## bare TiN(100), reaction [C3H7O]* + MoO2Cl2 → Cl* + [C3H7O]MoO2Cl at a full inhibitor layer of isopropanol (bound by iPrOH → C3H7O* + ½ H2; 5.0 per nm²), less one molecule per cell,, 1.78 nm² cell
rev-vdW-DF2//r²SCAN+rVV10 results
remark: not checked against measurements
TS energy relative to separated reactants: -0.75 eV
reaction barrier from the adsorbed state: 0.47 eV
reaction energy from the separated reactants to the separated products: -0.18 eV

## bare W(110), reaction MoCl5 → MoCl4* + Cl* at a full inhibitor layer of acetone (bound by acetone → C3H5O* + ½ H2; 4.7 per nm²), less one molecule per cell,, 1.48 nm² cell
r²SCAN+rVV10 results
remark: not checked against measurements; the inhibitors move aside, over an unknown barrier
TS energy relative to separated reactants: -2.51 eV
reaction barrier from the adsorbed state: 0.43 eV
E<sub>TS</sub>(inhibited) − E<sub>TS</sub>(uninhibited), each at its best site: 4.24 eV
reaction energy before product desorption, relative to the separated reactants: -2.55 eV

## amorphous HfO<sub>2</sub> with 6.7×10¹⁴ OH/cm², reaction Hf(NMe2)4 → HfC8H24N4(H)* (in which the surface's O-H bond parts, with what it took from the surface in brackets; Hf(NMe2)4 = tetrakis(dimethylamido)hafnium) at a full inhibitor layer of isopropanol (bound by iPrOH + OH* → C3H7O* + H2O; 5.0 per nm²), simulation cell cross-section 1.19 nm²
r²SCAN+rVV10 results
remark: not checked against measurements; one patch of a glass that a learned potential made
TS energy relative to separated reactants: 1.31 eV
reaction barrier from the adsorbed state: 2.04 eV

## Cu(111) (clean surface), reaction Ru(EtCp)2 → Ru(EtCp)* + EtCp* (Ru(EtCp)2 = bis(ethylcyclopentadienyl)ruthenium) at a full inhibitor layer of octylphosphonic acid (bound by OctPO3H2 → PC8H18O3* + ½ H2; 5.4 per nm²), less one molecule per cell,, simulation cell cross-section 1.48 nm²
r²SCAN+rVV10 results
remark: not checked against measurements; a surface atom is drawn up, over an unknown barrier; an inhibitor lifts off the surface, over an unknown barrier; from a constrained structure, not a true saddle; includes a rearrangement of the surface; the inhibitors move aside, over an unknown barrier; the reference layer relaxed to a lower form
TS energy relative to separated reactants: 4.76 eV
reaction barrier from the adsorbed state: 5.27 eV

## amorphous SiO<sub>2</sub> with 4.1×10¹⁴ OH/cm², reaction O-[C3H9Si]* + LaCp3 → O-La(C5H5)2* + [C3H9Si]C5H5 (LaCp3 = tris(cyclopentadienyl)lanthanum) at a full inhibitor layer of (dimethylamino)trimethylsilane (bound by SiMe3(NMe2) + H* → SiC3H9* + C2H7N; 2.8 per nm²), less one molecule per cell,, simulation cell cross-section 1.45 nm²
HSE06-D3(BJ)//r²SCAN+rVV10 results
remark: not checked against measurements; one patch of a glass that a learned potential made; the slab has a lower form
TS energy relative to separated reactants: 2.26 eV
reaction barrier from the adsorbed state: 3.30 eV
reaction energy before product desorption, relative to the separated reactants: 0.69 eV
reaction energy from the separated reactants to the separated products: 0.51 eV

## Ru(0001) (clean surface), reaction [C3H5O]* + Ru(tmm)(CO)3 → [C3H5O]Ru(tmm)(CO)2* + CO (Ru(tmm)(CO)3 = tricarbonyl(trimethylenemethane)ruthenium) at a full inhibitor layer of acetone (bound by acetone → C3H5O* + ½ H2; 4.4 per nm²), less one molecule per cell,, simulation cell cross-section 1.57 nm²
rev-vdW-DF2//r²SCAN+rVV10 results
remark: not checked against measurements; a lower path may exist; the top may be a constrained point on the way into the layer
TS energy relative to separated reactants: -0.11 eV